Calculated properties

[GGA-PBE] orthorhombic Ta3Si5 (No. 47): E_form = -0.23 eV per atom